| Compound | Symmetry | Case | Method | Remark | Result |
|---|---|---|---|---|---|
| PtAg2Se | No. 63 | - | RPBE | on (010) | Cdl (RPBE) 9.4 μF/cm²; potential of zero charge (RPBE) -0.42 V |
| ZrZn | No. 221 | (100)-oriented surface | RPBE | - | adsorption energy of intact N2 (RPBE) -3.69 eV |
| ZrCuSiAs-type LaZnAsO | - | Va_O^{0} defect, O-rich chemical potentials | r²SCAN | - | defect formation energy 6.1 eV |
| ScSeBr | Pmmn | - | HSE06 | - | calculated VBM–CBM gap 2.3 eV |
| AlB2 | No. 191 | - | r²SCAN | - | elongation of the Wulff shape 1; equilibrium crystal shape (ECS) flatness 1.56; fraction of the Wulff shape covered by the predominant {hkl} family 44 %; area-averaged γ of the equilibrium crystal shape (ECS) 1.45 J/m²; formation energy of a 5 nm nanoparticle 0.055 eV atom⁻¹; equilibrium crystal shape (ECS) sphericity Ψ 0.92 |
| ScTi2Ir2 | No. 139 | - | r²SCAN | - | net magnetization 0.0 Bohr magnetons per atom |
| ZnTiN2 | R-3m | (10-17) surface | r²SCAN | - | surface formation energy 1.2 J/m² |
| BaPdGe | No. 198 | - | r²SCAN | - | net magnetization 0.0 Bohr magnetons per atom |